{"formula": "BrClK₂", "sg": "P6̄m2, no. 187", "xc": "PET-OMAD-S+D3(BJ) (machine-learned potential)", "energy of mixing from KCl and KBr in the P63/mmc structure [meV/atom]": 9.277}